Computed values

Calculations on Rh3Mo2Mg (P4/mmm, tetragonal) with DFT-PBEsol yield a bulk modulus B0 of 208 GPa.

Calculations on ZrBa6Se5S3 (Fmm2, orthorhombic) with DFT-PBEsol yield a bulk modulus B0 of 40 GPa.

With PET-OMAD-S+D3(BJ) (machine-learned potential), we obtain for magnesium gallium selenide (R-3m, rhombohedral) a bulk modulus B0 of 44 GPa.

Calculations on CuPtCaSi2 (I-4m2, tetragonal) with DFT-PBEsol yield a bulk modulus B0 of 119 GPa.

Calculations on InNbTaC (P-6m2, hexagonal) with DFT-HSE06 yield a bulk modulus B0 of 185 GPa.

Calculations on Zr3Se2SH3Cl3 (Cm, monoclinic) with rVV10 yield a bulk modulus B0 of 44 GPa.

With DFT-r2SCAN, we obtain for AuBi (Cmcm) a bulk modulus B0 of 50 GPa.

Calculations on Hf2YB6 (P6/mmm, hexagonal) with PET-OMat-S (machine-learned potential) yield a bulk modulus B0 of 208 GPa.

Calculations on AuAg5Fr2S4 (C2/m, monoclinic) with DFT-r2SCAN yield a bulk modulus B0 of 12 GPa.

With DFT-PBEsol, we obtain for RhAgS2 (P-3m1, trigonal) a bulk modulus B0 of 116 GPa.

Calculations on ordered PbS0.6Se0.4 (R-3m, rhombohedral) with DFT-PBEsol yield a bulk modulus B0 of 57 GPa.

With DFT-PBEsol, we obtain for AuPd (Pmma, orthorhombic) a bulk modulus B0 of 189 GPa.

Calculations on Pb3Sn3Si4Ge2 (Cm, monoclinic) with DFT (LDA) yield a bulk modulus B0 of 57 GPa.

With PET-OMat-S (machine-learned potential), we obtain for Y2ScN3 (Immm, orthorhombic) a bulk modulus B0 of 163 GPa.

With DFT-HSE06, we obtain for ScAl2B6 (P6/mmm) a bulk modulus B0 of 200 GPa.

Calculations on ZnNaP (P63/mmc, hexagonal) with DFT-PBEsol yield a bulk modulus B0 of 45 GPa.

With SevenNet-0 (machine-learned potential), we obtain for PdRhV6 (Pm-3, cubic) a bulk modulus B0 of 217 GPa.

With DFT-PBEsol, we obtain for aluminum tantalate (F-43m, cubic) a bulk modulus B0 of 99 GPa.

Calculations on Ba4GeP (P4/mmm, tetragonal) with DFT-HSE06 yield a bulk modulus B0 of 27 GPa.

With PET-MAD-S 1.6 (machine-learned potential), we obtain for PtRhTa (P63/mmc, hexagonal) a bulk modulus B0 of 244 GPa.

Calculations on MnCo2Sn3 (Cmmm) with DFT-PBEsol yield a bulk modulus B0 of 127 GPa.

With DFT-PBEsol, we obtain for Pt6ScY2Ca3 (C2, monoclinic) a bulk modulus B0 of 89 GPa.

Calculations on ordered BeZnSe1.5Te0.5 (R3m, rhombohedral) with DFT-PBEsol yield a bulk modulus B0 of 65 GPa.

With PET-OMat-S (machine-learned potential), we obtain for AlCuPt (Imm2, orthorhombic) a bulk modulus B0 of 164 GPa.